Calculated properties

At the r2SCAN level, the (11-20) surface of CaGa2As2 (R-3m) (8.1 Å film) shows a CBM depth below vacuum of 3.37 eV. At the PBEsol+D3 level, the (11-20) surface of Hg2SSe (P3m1) (6.5 Å film) shows a CBM depth below vacuum of 4.23 eV. At the LDA level, Pb₄CdSTe₄(112̄0) surface (R3m) (6.6 Å thick film) shows a CBM depth below vacuum of 4.54 eV. At the PBEsol level, ordered Si₁.₅Ge₀.₅C(100) surface (Imm2) (8.0 Å thick film) shows a CBM depth below vacuum of 5.00 eV. According to PBE, AgCl(101̄0) surface (P6₃mc) (14.5 Å thick film) has a CBM depth below vacuum of 4.85 eV. As measured, AgCl (Fm-3m) has an electron affinity of 3 eV. According to HSE06@PBE, LaAgO₂(112̄0) surface (R3̄m) (7.6 Å thick film) has a CBM depth below vacuum of 1.44 eV. At the optB88-vdW level, GeSi₂(100) surface (C2/m) (11.7 Å film with H-terminated surfaces) shows a CBM depth below vacuum of 3.72 eV. At the PBEsol level, SiS₂(001) surface (Pa3̄) (8.5 Å thick film) (remark: doubtful: the cells may differ in a second way, such as a distortion that only some of them made, so their differences needn't come from the stated change) shows a CBM depth below vacuum of 3.79 eV.